Computed values

At the r²SCAN level, the hcp-Ru asymmetric 70° (10 -6 -4 1)/(8 -6 -2 -9) grain boundary with C impurities (lowest-energy structure located, 3.97 solutes per nm²) (remark: the solute changed the boundary's structure) shows a minimum C-Ru internuclear distance of 1.99 angstrom, an average Bader charge of the C solute atoms of -0.82 e and an average volume of Voronoi cells centered on C solute atoms of 10.1 Å^3.

According to r²SCAN, interstitial C at the Σ9 (221)[1-10] symmetric tilt grain boundary in CsCl-type RuAl (1.25 solute atoms per nm²) has a minimum C-Ru internuclear distance of 1.99 angstrom, a minimum C-Al internuclear distance of 2.07 angstrom, a carbon solute charge by Bader partitioning of -1.26 e and an increase in normal expansion over the pure, solute-free grain boundary of 0.09 angstrom.